compound  space group  system  functional  result
HfSSe  -  isolated sheet  LDA+SOC  ionization potential 5.84 eV
TiS  P6̄m2  +2.4% biaxial (112̄0) strain at constant perpendicular cell length  DFT-LDA  density of states within about 0.2 eV of the Fermi level 0.220 states/eV per atom; mean Fermi velocity 1.961 10⁵ m/s
CoNi₄Ag₃  P4mm  -1.5% (100) biaxial strain  DFT (PBEsol)  density of states within about 0.2 eV of the Fermi level 1.066 states/eV per atom; spin polarisation near the Fermi level -65.82 %; largest spin moment on one atom 1.764 μB; energy relative to the unstrained cell 3.588 meV/atom; mean in-plane stress, positive in tension -3.080 GPa
CaPb₂Te₂Se  Immm  -  r2SCAN meta-GGA  formation energy -1.03 eV/atom